DFT results

Task: estimate the GGA-PBEsol result for the (110) L21 NbCo₂Al surface (4.2 Å slab).
Answer: surface energy σ 2.3 J m⁻²

Q: What does AM05 give for the (101̄0) BaLa₂Se₃ surface (P3̄m1, trigonal) (7.5 Å slab) (remark: doubtful: it includes the strain energy of another functional's geometry)?
A: The surface energy σ is 1.2 J m⁻².